Computed values

Crystal & Space group & Case & Functional & Ionization energy [eV] \\
\hline
RbNa2TaSe4 & I-42m & (100) surface, 15.1 Å film & r2SCAN & 6.0 \\